DFT results

Q: What does DFT-LDA give for the NaGeSb(101̄0) surface [P6₃mc] (3.5 Å slab)?
A: The ionization potential is 4.58 eV.

Task: estimate the rev-vdW-DF2 result for a sheet of WMoTe4 [Cmm2] (2 layers).
Answer: electron affinity 3.76 eV

Q: What does MS0 give for Si substituting for As in chalcopyrite CdGeAs2 [I-42d] (1 in 16) (remark: doubtful: it includes the strain energy of another functional's geometry)?
A: The substitution energy is 1.45 eV.

Task: estimate the r²SCAN result for a neutral Rb vacancy (11-fold site) in Rb2CoI4 [P21/m] (28-atom cell, from the pure elements).
Answer: formation energy 4.13 eV

Q: What does HISS+SOC give for BaCaSi [Pnma]?
A: The computed band gap is 0.83 eV.

Task: estimate the GGA-PBEsol result for La substituting for W in WAl5 [P6322] (12.5% La).
Answer: density of states within about 0.4 eV of the Fermi level 0.310 states/eV per atom

Q: What does DFT-LDA give for the Ca₃VN₃(001) surface [Cmcm] (5.0 Å slab)?
A: The electron affinity is 1.68 eV.

Task: estimate the r²SCAN result for the SrInP(110) surface [P4/nmm] (9.1 Å slab).
Answer: surface energy 0.41 J/m²

Task: estimate the GGA-PBEsol result for the SrZnO₂(112̄0) surface [R3̄m] (5.7 Å slab).
Answer: surface energy 0.58 J/m²

Task: estimate the r²SCAN result for Co2NiAgAl4 [Cmmm].
Answer: density of states within about 0.4 eV of the Fermi level 0.451 states/eV per atom

Q: What does r²SCAN give for a neutral Te vacancy in Pb2Sn2Se3Te [Pmmm] (32-atom cell)?
A: The mean outward shift of the defect site's first shell of neighbours is -0.132 Å and the largest shift of a host atom is 0.236 Å.

Q: What does MACE-MPA-0 (machine-learned potential) give for rhenium substituting for iron in FeSi₂ [P4/mmm] (1/8 substitution)?
A: The substitution energy is 1.12 eV.

Q: What does GGA-PBEsol give for the ScNbCo₂Sb₂(110) surface [Pmn2₁] (11.3 Å slab)?
A: The ionization potential is 3.93 eV.

Task: estimate the PET-OMat-S (machine-learned potential) result for the (100) surface of NbZnGa [P4/nmm] (9.2 Å film).
Answer: surface energy 1.70 J/m²

Q: What does r²SCAN give for the TiV₂C₂(112̄0) surface [R3̄m] (5.9 Å slab)?
A: The surface energy is 3.44 J/m².

Task: estimate the HSE12 result for the Na₃ScBr₆(0001) surface [P3̄1c] (6.5 Å slab).
Answer: computed smallest direct gap 5.472 eV